According to r2SCAN with spin–orbit coupling, YFe2Si3 [Cmcm] has a magnetocrystalline anisotropy coefficient of 0.093 MJ/m³ and a magnetocrystalline energy of 0.025 meV per magnetic atom.